Compound & Symmetry & Case & Functional & Remark & Result \\
\hline
Ca2Sn4Se3S3 & P2/m & 1 + 1 superlattice & DFT (r2SCAN) & - & theoretical energy gap 0.59 eV \\
titanium vanadium boride TiVB$_2$ & P2$_1$/m & (4,4) superlattice & DFT (PBEsol) & - & mean density of states in a window of roughly ±0.4 eV centred on E$_F$ 0.450 states/eV per atom \\
cesium palladium bismuth antimonide Cs$_2$PdBiSb & Amm2 & (1,1) superlattice & AM05 & doubtful: it includes the strain energy of another functional's geometry & ΔE$_f$ -0.51 eV/atom \\
Cr2TiTe2Se2 & P21/m & 2 + 2 superlattice & DFT (PBEsol) & - & magnetic moment per atom 0.94 μB/atom \\
CaPbTl$_2$Se$_2$Br$_2$ & R3m & (1,1) superlattice & rev-vdW-DF2 & - & reciprocal of the direction-averaged inverse hole effective mass 0.380 m0 \\
ordered ZnSi$_{0.5}$Ge$_{0.5}$P$_2$ & Pm & (1,1) superlattice & BEEF-vdW & doubtful: it includes the strain energy of another functional's geometry & ΔE$_f$ -0.16 eV/atom \\
hafnium iridium palladium silicide Hf$_2$IrPdSi$_2$ & Pmc2$_1$ & (1,1) superlattice & PET-OMAD-S (machine-learned potential) & - & mean atomic volume 15.6 Å3/atom \\
MoAs & P-6m2 & - & PBEsol+DMFT & - & theoretical energy gap 0.00 eV \\
Co-Ni-Cu-Sn compound CoNiCuSn & Pm & (2,2) superlattice & PET-OMat-S (machine-learned potential) & - & ΔE$_f$ -0.01 eV/atom \\
cobalt gallium germanide Co$_2$GaGe & Fm-3m & - & PET-OMat-S (machine-learned potential) & - & polycrystalline longitudinal sound velocity 4.974 km/s; v$_t$ (polycrystal) 2.307 km/s; θ$_D$ from the mean sound velocity 335.9 K \\
Ta-Co compound TaCo$_2$ & Fd-3m & - & AM05 & - & mean density of states in a window of roughly ±0.4 eV centred on E$_F$ 1.416 states/eV per atom \\
Ta-Ti-Co compound TaTiCo$_6$ & P4/nmm & (2,2) superlattice & DFT (r2SCAN) & doubtful: it includes the strain energy of another functional's geometry & ΔE$_f$ -0.11 eV/atom \\